Na6Ba2Mg (space group C2/m) by r2SCAN → net spin moment 0.00 μB/atom
Rb2AgNbSe4 (space group Fddd) by r2SCAN → net spin moment 0.00 μB/atom
Ti3NbO8 (space group P2/m) by r2SCAN (remark: the magnetic order is undecided) → net spin moment 0.04 μB/atom
Ta2AuAl3 (space group P63/mmc) by PBEsol → net spin moment 0.00 μB/atom
ZrSn2O6 (space group P-31m) by r2SCAN+rVV10 → net spin moment 0.00 μB/atom
Fe5Ni3 (space group Cmmm) by r2SCAN → net spin moment 2.06 μB/atom; vs expt.: Fe0.625Ni0.375 (alloy): saturation moment per atom 1.914 μB (2 K, mean moment, mainly fcc)
ZrTi4N2 (space group R-3m) by r2SCAN (remark: the magnetic order is undecided) → net spin moment 0.00 μB/atom
Nd2Hg5 (space group Ibam) by r2SCAN (remark: 4f moments left out) → net spin moment 0.00 μB/atom
MoPt2 (space group Immm) by r2SCAN+rVV10 → net spin moment 0.00 μB/atom
Mn2Ga3 (space group P-3m1) by r2SCAN (remark: the magnetic order is undecided) → net spin moment 1.32 μB/atom
La2SmSi2 (space group P4/mbm) by r2SCAN+rVV10 (remark: 4f moments left out; the magnetic order is undecided) → net spin moment 0.15 μB/atom
InAl3As4 (space group P-43m) by r2SCAN → net spin moment 0.00 μB/atom
AcIr2Ge2 (space group P4/nmm) by r2SCAN → net spin moment 0.00 μB/atom
Gd3CuO6 (space group P-1) by r2SCANh → net spin moment 0.00 μB/atom
Sc3Ir2 (space group I4/mmm) by r2SCAN+rVV10 → net spin moment 0.00 μB/atom
Ta4BeAl (space group P4/mcc) by r2SCAN → net spin moment 0.00 μB/atom
MgCdSi2P4 (space group I-4) by r2SCAN+rVV10 → net spin moment 0.00 μB/atom
Tb5Mg24 (space group I-43m) by r2SCAN (remark: 4f moments left out) → net spin moment 0.00 μB/atom
CaPdCu (space group Pnma) by r2SCAN → net spin moment 0.00 μB/atom
YB4 (yttrium tetraboride) (space group P4/mbm) by r2SCAN → net spin moment 0.00 μB/atom
Y2Rh3Ga9 (space group Cmcm) by r2SCAN → net spin moment 0.00 μB/atom
ZrTe4 (space group P21/m) by optB86b-vdW → net spin moment 0.00 μB/atom
Hf2CdC (space group P63/mmc) by r2SCAN → net spin moment 0.00 μB/atom
Sc2ZrO5 (space group Pnma) by r2SCAN → net spin moment 0.00 μB/atom